Relaxed structures from a DFT study of F on C's site at the Si core of the 90° Shockley partial in SiC (F-43m)

They can include metastable forms and reference structures, such as a clean host or a free molecule. Learned potentials proposed many of the starting structures, and made any amorphous part.

The defect in the dipole's cell (C287FSi288, net moment 1 μB), relaxed in r2SCAN:
576
Lattice="15.0888 -15.1411 0.0158 16.9147 15.1411 -0.0209 0 0 12.3218" pbc="T T T"
C 15.706 -12.924 0.017
Si 17.451 -12.276 0.023
C 12.055 -10.421 0.016
C 17.391 -10.389 0.013
Si 13.836 -9.781 0.015
Si 19.14 -9.724 0.008
C 8.446 -7.885 0.024
C 13.825 -7.886 0.01
Si 10.249 -7.256 0.011
Si 15.609 -7.253 0.008
C 15.648 -5.363 0.004
C 20.929 -5.376 0.004
Si 22.703 -4.785 0.02
Si 6.639 -4.662 0.026
Si 12.099 -4.726 0.005
C 22.756 -2.899 0.022
C 27.85 -2.92 0.009
C 12.205 -2.832 0.001
C 6.608 -2.733 0.036
Si 2.896 -2.184 0.022
C 2.632 -0.298 0.039
Si 0.819 0.325 0.008
C 27.267 2.155 0.009
C 5.83 2.343 0.014
Si 29.043 2.825 -0.001
C 12.847 4.744 -0.001
C 18.15 4.737 0
C 23.548 4.683 0.033
Si 25.351 5.329 0.01
Si 14.615 5.367 -0.001
Si 19.95 5.361 0.006
C 9.341 7.237 -0.007
C 14.633 7.248 0.004
C 19.974 7.264 0.006
Si 11.104 7.847 0.017
Si 16.4 7.887 0.001
Si 21.768 7.903 0.014
C 11.085 9.711 0.046
C 16.37 9.775 -0.001
C 21.759 9.817 0.008
Si 12.831 10.352 0.006
Si 18.138 10.415 -0.002
C 18.047 12.305 -0.008
Si 14.475 12.906 -0.014
Si 8.496 -2.231 0.072
Si 10.763 0.448 0.079
Si 23.541 2.757 0.067
Si 24.526 -2.325 0.171
Si 6.111 0.502 0.173
C 25.058 -0.501 0.609
Si 8.511 0.376 1.139
C 26.592 -0.496 1.319
C 20.017 -10.336 1.543
C 16.491 -7.881 1.548
C 21.776 -7.879 1.534
Si 23.547 -7.295 1.546
Si 18.259 -7.241 1.546
C 18.293 -5.362 1.542
Si 9.401 -4.726 1.55
Si 14.777 -4.732 1.546
Si 20.069 -4.749 1.543
C 20.152 -2.866 1.537
C 9.492 -2.847 1.547
C 14.885 -2.84 1.543
Si 11.349 -2.183 1.54
Si 16.698 -2.203 1.535
C 22.171 -0.38 1.488
C 11.661 -0.304 1.542
C 16.928 -0.317 1.517
Si 13.442 0.323 1.533
Si 18.755 0.313 1.493
Si 30.176 0.309 1.515
C 3.245 2.241 1.548
C 13.619 2.211 1.529
C 18.953 2.201 1.525
C 8.424 2.3 1.476
Si 15.405 2.845 1.532
Si 20.79 2.806 1.533
Si 4.953 2.946 1.543
Si 10.164 2.916 1.522
C 15.485 4.732 1.538
C 20.844 4.712 1.544
C 26.243 4.662 1.544
C 10.209 4.776 1.531
Si 6.693 5.404 1.505
Si 11.976 5.368 1.54
Si 17.268 5.368 1.539
C 17.291 7.26 1.541
Si 13.746 7.867 1.546
Si 19.074 7.896 1.544
C 13.717 9.746 1.549
C 19.051 9.793 1.541
Si 15.467 10.394 1.539
Si 20.834 10.442 1.545
C 15.377 12.279 1.527
Si 17.117 12.931 1.529
C 16.892 14.822 1.522
C 13.05 -12.939 1.552
Si 14.81 -12.296 1.557
C 14.736 -10.407 1.554
Si 11.133 -9.813 1.558
Si 16.502 -9.767 1.553
C 11.135 -7.9 1.556
Si 12.933 -7.261 1.553
Si 7.549 -7.236 1.568
C 12.974 -5.361 1.551
C 23.545 -5.446 1.556
C 7.565 -5.303 1.563
Si 25.295 -4.841 1.624
C 3.845 -2.802 1.566
Si 21.927 -2.271 1.552
Si 26.969 -2.332 1.556
Si 5.633 -2.113 1.586
Si 3.462 0.353 1.586
Si 26.267 2.724 1.556
Si 22.653 5.33 1.571
C 11.986 7.235 1.553
C 22.67 7.254 1.556
C 25.266 -2.997 1.715
C 5.283 -0.237 1.656
C 24.381 2.106 1.659
Si 23.92 0.232 1.87
C 9.057 -0.298 2.898
Si 8.614 -2.128 3.047
C 29.28 -0.339 3.015
Si 21.338 0.27 3.016
Si 27.402 0.261 2.967
Si 7.564 2.949 3.012
C 7.57 4.805 3.042
C 15.705 -12.925 3.098
Si 17.451 -12.279 3.104
C 12.051 -10.43 3.095
C 17.388 -10.395 3.094
Si 13.833 -9.786 3.093
Si 19.139 -9.742 3.09
C 8.446 -7.892 3.105
C 13.826 -7.892 3.091
C 19.127 -7.874 3.087
Si 10.247 -7.258 3.103
Si 15.608 -7.255 3.088
Si 20.894 -7.269 3.078
C 15.65 -5.366 3.084
C 20.905 -5.412 3.082
C 10.279 -5.349 3.103
Si 22.672 -4.845 3.089
Si 12.093 -4.72 3.094
Si 17.434 -4.73 3.082
Si 6.659 -4.639 3.105
C 22.679 -3.019 3.088
C 27.852 -2.906 3.104
C 12.184 -2.819 3.1
C 17.538 -2.844 3.076
C 6.657 -2.668 3.106
Si 2.872 -2.192 3.097
Si 14.029 -2.199 3.086
Si 19.327 -2.22 3.074
C 2.606 -0.303 3.104
C 14.269 -0.313 3.082
C 19.544 -0.333 3.051
Si 0.813 0.324 3.082
Si 10.814 0.341 3.064
Si 16.086 0.323 3.069
C 10.998 2.229 3.053
C 16.272 2.21 3.068
C 21.654 2.158 3.096
C 27.241 2.159 3.069
C 5.802 2.37 3.08
Si 12.771 2.847 3.068
Si 18.077 2.841 3.068
Si 29.031 2.813 3.066
C 12.838 4.729 3.078
C 18.154 4.735 3.076
C 23.544 4.68 3.132
Si 25.352 5.322 3.093
Si 9.336 5.394 3.066
Si 14.611 5.359 3.079
Si 19.953 5.359 3.083
C 9.337 7.249 3.078
C 14.628 7.241 3.084
C 19.978 7.266 3.083
Si 11.107 7.843 3.099
Si 16.396 7.881 3.081
Si 21.773 7.907 3.091
C 11.093 9.696 3.128
C 16.364 9.769 3.079
C 21.769 9.83 3.085
Si 12.83 10.355 3.094
Si 18.129 10.408 3.078
C 18.031 12.296 3.071
Si 14.469 12.914 3.059
Si 5.979 0.519 3.236
Si 23.53 2.756 3.188
Si 24.36 -2.349 3.267
C 23.845 -0.514 3.732
Si 8.079 0.503 4.236
C 22.304 -0.501 4.403
C 8.425 2.314 4.546
C 13.033 -12.943 4.629
Si 14.8 -12.301 4.635
C 14.731 -10.411 4.635
C 20.019 -10.351 4.636
Si 11.152 -9.794 4.639
Si 16.497 -9.769 4.632
C 11.149 -7.894 4.637
C 16.487 -7.883 4.629
C 21.776 -7.875 4.62
Si 12.94 -7.258 4.632
Si 23.546 -7.283 4.633
Si 7.547 -7.237 4.645
Si 18.255 -7.244 4.624
C 12.982 -5.362 4.627
C 18.288 -5.367 4.623
C 23.546 -5.429 4.642
C 7.556 -5.305 4.643
Si 20.062 -4.762 4.621
Si 9.377 -4.681 4.638
Si 14.782 -4.732 4.624
C 20.138 -2.889 4.618
C 3.81 -2.829 4.633
C 9.415 -2.751 4.638
C 14.894 -2.842 4.619
Si 21.909 -2.327 4.61
Si 26.964 -2.275 4.634
Si 11.305 -2.162 4.646
Si 16.701 -2.202 4.616
Si 5.579 -2.143 4.64
C 26.736 -0.383 4.552
C 16.93 -0.316 4.607
Si 13.43 0.335 4.624
Si 18.735 0.317 4.595
Si 30.149 0.306 4.578
C 3.242 2.235 4.632
C 13.63 2.218 4.609
C 18.942 2.207 4.612
Si 15.416 2.846 4.609
Si 20.77 2.82 4.62
Si 26.337 2.802 4.642
Si 4.963 2.922 4.628
Si 10.183 2.899 4.587
C 15.489 4.734 4.617
C 20.836 4.721 4.628
C 26.279 4.705 4.628
C 10.208 4.766 4.602
Si 6.691 5.406 4.591
Si 11.978 5.367 4.62
Si 17.271 5.365 4.618
C 11.986 7.233 4.635
C 17.289 7.256 4.621
C 22.666 7.258 4.636
Si 13.747 7.865 4.625
Si 19.071 7.887 4.623
C 13.719 9.739 4.628
C 19.04 9.781 4.619
Si 15.465 10.394 4.618
Si 20.819 10.423 4.622
C 15.372 12.284 4.606
Si 17.112 12.931 4.608
C 16.88 14.823 4.593
Si 25.304 -4.828 4.682
C 25.281 -2.976 4.74
C 5.145 -0.28 4.697
C 11.58 -0.277 4.652
Si 3.403 0.339 4.658
C 24.555 2.139 4.744
Si 22.646 5.34 4.653
Si 24.989 0.257 4.957
C 7.8 -0.298 5.935
Si 21.51 0.262 6.047
Si 8.325 -2.152 6.101
Si 19.339 -2.217 6.15
C 14.297 -0.315 6.144
C 19.629 -0.334 6.098
C 29.364 -0.342 6.136
Si 16.091 0.324 6.141
Si 27.568 0.26 6.088
C 21.685 2.159 6.138
C 11.075 2.353 6.138
Si 7.575 2.938 6.093
Si 12.825 2.902 6.149
C 7.572 4.793 6.125
Si 9.339 5.388 6.141
Si 14.476 12.906 6.149
C 15.7 -12.926 6.177
Si 17.444 -12.279 6.177
C 12.055 -10.424 6.18
C 17.388 -10.391 6.172
Si 13.836 -9.782 6.178
Si 19.137 -9.728 6.162
C 8.446 -7.886 6.185
C 13.827 -7.888 6.173
C 19.133 -7.857 6.163
Si 10.248 -7.253 6.172
Si 15.609 -7.253 6.17
Si 20.904 -7.248 6.159
C 15.65 -5.362 6.167
C 20.929 -5.376 6.165
C 10.283 -5.345 6.16
Si 22.703 -4.785 6.181
Si 6.605 -4.698 6.182
Si 12.099 -4.724 6.163
Si 17.435 -4.727 6.163
C 22.756 -2.899 6.184
C 27.85 -2.919 6.171
C 6.526 -2.806 6.178
C 12.206 -2.831 6.154
C 17.542 -2.839 6.158
Si 2.876 -2.194 6.181
Si 14.041 -2.199 6.156
C 2.599 -0.308 6.201
Si 0.802 0.322 6.172
Si 6.035 0.367 6.18
Si 10.94 0.502 6.242
C 16.273 2.213 6.152
C 27.266 2.154 6.172
C 5.861 2.265 6.151
Si 18.075 2.845 6.152
Si 23.541 2.756 6.229
Si 29.043 2.823 6.163
C 18.151 4.735 6.16
C 23.547 4.682 6.194
C 12.867 4.766 6.16
Si 25.351 5.328 6.171
Si 14.628 5.379 6.159
Si 19.948 5.356 6.167
C 9.339 7.242 6.154
C 14.637 7.256 6.165
C 19.967 7.254 6.166
Si 11.104 7.85 6.177
Si 16.402 7.888 6.162
Si 21.757 7.888 6.173
C 11.084 9.713 6.207
C 16.367 9.775 6.16
C 21.735 9.789 6.165
Si 12.831 10.353 6.167
Si 18.131 10.409 6.159
C 18.034 12.298 6.153
Si 24.526 -2.325 6.332
C 25.057 -0.501 6.771
Si 8.85 0.504 7.208
C 26.591 -0.496 7.482
C 9.426 -2.758 7.612
C 22.17 -0.379 7.649
C 8.444 2.309 7.612
C 13.052 -12.94 7.716
Si 14.812 -12.297 7.72
C 14.737 -10.408 7.717
C 20.02 -10.347 7.688
Si 11.133 -9.811 7.72
Si 16.502 -9.768 7.713
C 11.135 -7.896 7.715
C 16.492 -7.881 7.709
C 21.775 -7.876 7.696
Si 12.934 -7.259 7.713
Si 23.547 -7.292 7.708
Si 7.548 -7.233 7.727
Si 18.26 -7.241 7.705
C 12.975 -5.358 7.709
C 18.294 -5.361 7.703
C 23.545 -5.445 7.718
C 7.557 -5.301 7.716
Si 9.379 -4.677 7.675
Si 14.777 -4.729 7.706
Si 20.069 -4.748 7.705
C 20.152 -2.864 7.698
C 3.831 -2.811 7.726
C 14.886 -2.836 7.702
Si 21.926 -2.27 7.713
Si 26.969 -2.332 7.719
Si 11.349 -2.159 7.675
Si 16.699 -2.2 7.696
Si 5.614 -2.143 7.739
C 11.771 -0.301 7.706
C 16.932 -0.314 7.681
Si 3.461 0.348 7.722
Si 13.508 0.328 7.698
Si 18.757 0.314 7.656
Si 30.179 0.309 7.684
C 3.245 2.236 7.696
C 13.645 2.22 7.691
C 18.955 2.202 7.687
Si 26.267 2.725 7.718
Si 20.791 2.807 7.695
Si 4.956 2.93 7.67
Si 10.199 2.947 7.671
Si 15.422 2.851 7.695
C 15.493 4.738 7.7
C 20.844 4.712 7.706
C 26.243 4.664 7.706
C 10.216 4.795 7.691
Si 22.653 5.33 7.733
Si 6.688 5.412 7.661
Si 11.988 5.38 7.699
Si 17.273 5.37 7.701
C 11.989 7.242 7.714
C 17.292 7.261 7.703
C 22.669 7.254 7.716
Si 13.75 7.873 7.707
Si 19.074 7.894 7.705
C 13.719 9.749 7.711
C 19.046 9.79 7.702
Si 15.469 10.396 7.701
Si 20.827 10.434 7.704
C 15.379 12.281 7.691
Si 17.12 12.932 7.695
C 16.898 14.823 7.697
Si 25.295 -4.84 7.786
C 5.296 -0.253 7.76
C 24.381 2.107 7.82
C 25.267 -2.997 7.877
Si 23.919 0.232 8.031
C 9.156 -0.294 8.876
Si 27.403 0.262 9.129
Si 19.142 -9.744 9.243
C 19.129 -7.875 9.243
Si 15.609 -7.254 9.248
Si 20.894 -7.267 9.24
C 15.649 -5.364 9.245
C 20.905 -5.411 9.244
C 10.271 -5.317 9.236
Si 12.091 -4.711 9.246
Si 17.433 -4.729 9.243
C 22.679 -3.018 9.249
C 12.18 -2.811 9.245
C 17.537 -2.843 9.238
Si 14.03 -2.193 9.243
Si 19.327 -2.22 9.236
Si 8.628 -2.117 9.182
C 19.543 -0.331 9.215
C 29.281 -0.339 9.18
Si 10.886 0.342 9.2
Si 16.097 0.325 9.241
Si 21.338 0.271 9.179
C 11.009 2.234 9.204
C 16.277 2.213 9.236
C 27.242 2.16 9.231
C 5.781 2.402 9.227
Si 18.08 2.843 9.233
Si 29.032 2.815 9.228
Si 12.784 2.853 9.226
Si 7.543 2.973 9.151
C 12.843 4.733 9.237
C 18.156 4.738 9.239
C 7.575 4.813 9.199
Si 9.342 5.399 9.227
Si 14.616 5.363 9.239
Si 19.955 5.362 9.245
C 14.631 7.245 9.245
C 9.339 7.251 9.24
C 19.98 7.269 9.245
Si 16.4 7.885 9.243
C 16.369 9.774 9.242
C 21.774 9.837 9.244
Si 18.136 10.413 9.242
C 18.045 12.304 9.237
Si 14.471 12.915 9.223
C 15.715 -12.925 9.26
Si 17.46 -12.281 9.261
C 12.051 -10.428 9.256
C 17.393 -10.397 9.253
Si 13.834 -9.785 9.254
C 8.445 -7.884 9.265
C 13.826 -7.89 9.251
Si 10.243 -7.24 9.251
Si 22.672 -4.844 9.251
Si 6.665 -4.629 9.261
C 27.853 -2.905 9.266
C 6.669 -2.66 9.255
Si 2.893 -2.187 9.267
C 2.661 -0.294 9.28
C 14.289 -0.308 9.262
Si 0.84 0.326 9.252
Si 5.953 0.556 9.309
C 21.654 2.159 9.258
Si 23.53 2.758 9.349
C 23.545 4.683 9.294
Si 25.352 5.327 9.254
Si 11.108 7.845 9.26
Si 21.776 7.912 9.252
C 11.094 9.697 9.29
Si 12.831 10.356 9.257
Si 24.36 -2.348 9.429
C 23.845 -0.513 9.893
Si 8.089 0.593 9.987
C 22.304 -0.5 10.564
C 26.735 -0.383 10.713
Si 30.157 0.307 10.738
C 8.405 2.268 10.692
Si 10.173 2.88 10.745
C 13.038 -12.941 10.79
Si 14.807 -12.3 10.796
C 14.734 -10.41 10.795
C 20.021 -10.334 10.794
Si 11.151 -9.788 10.796
Si 16.501 -9.77 10.793
C 11.145 -7.883 10.79
C 16.489 -7.884 10.789
C 21.778 -7.874 10.78
Si 12.939 -7.253 10.79
Si 23.549 -7.283 10.797
Si 7.55 -7.227 10.807
Si 18.257 -7.246 10.784
C 12.978 -5.357 10.784
C 18.288 -5.369 10.783
C 23.547 -5.428 10.804
C 7.566 -5.29 10.803
Si 20.062 -4.762 10.782
Si 25.304 -4.828 10.844
Si 9.39 -4.678 10.793
Si 14.779 -4.73 10.784
C 20.137 -2.889 10.779
C 3.857 -2.797 10.802
C 9.454 -2.758 10.796
C 14.889 -2.841 10.78
Si 21.909 -2.327 10.771
Si 26.963 -2.274 10.795
Si 11.316 -2.17 10.802
Si 16.699 -2.202 10.778
Si 5.647 -2.1 10.815
C 11.548 -0.282 10.821
C 16.93 -0.316 10.778
Si 13.413 0.334 10.796
Si 18.736 0.318 10.762
Si 3.481 0.358 10.844
C 3.25 2.243 10.795
C 13.616 2.216 10.775
C 18.942 2.208 10.776
Si 15.408 2.845 10.774
Si 20.771 2.822 10.783
Si 26.338 2.805 10.803
Si 4.955 2.949 10.793
C 10.202 4.75 10.761
C 15.486 4.734 10.779
C 20.838 4.724 10.79
C 26.279 4.708 10.788
Si 22.647 5.345 10.815
Si 6.694 5.41 10.756
Si 11.974 5.359 10.78
Si 17.271 5.368 10.78
C 11.984 7.227 10.796
C 17.294 7.26 10.782
C 22.669 7.266 10.798
Si 13.747 7.862 10.787
Si 19.078 7.897 10.785
C 13.72 9.738 10.789
C 19.056 9.795 10.781
Si 15.468 10.396 10.78
Si 20.841 10.446 10.785
C 15.378 12.286 10.768
Si 17.121 12.934 10.771
C 16.895 14.825 10.754
C 25.281 -2.976 10.901
C 5.298 -0.214 10.905
C 24.555 2.141 10.905
F 7.924 -0.644 11.054
Si 24.988 0.258 11.117
Si 21.511 0.261 12.208
Si 27.568 0.261 12.246
C 19.134 -7.855 12.326
Si 20.906 -7.248 12.322
C 10.286 -5.352 12.324
Si 17.434 -4.73 12.323
C 17.54 -2.842 12.319
Si 14.035 -2.203 12.32
Si 19.338 -2.218 12.311
C 14.27 -0.318 12.316
C 19.631 -0.335 12.26
C 29.363 -0.342 12.292
Si 16.076 0.322 12.308
C 16.265 2.211 12.315
C 21.686 2.16 12.299
C 11.014 2.297 12.304
Si 18.071 2.845 12.314
Si 7.573 2.924 12.275
Si 12.781 2.871 12.314
C 7.579 4.786 12.28
Si 9.341 5.38 12.305
